AsSb3SeTe5 (Cm) by PBE+D3(BJ) -> mean bond length between the As site and its 3 nearest neighbours 2.632 Å
Bi3As (No. 8) by PBE -> mean bond length between the As site and its 3 nearest neighbours 2.858 Å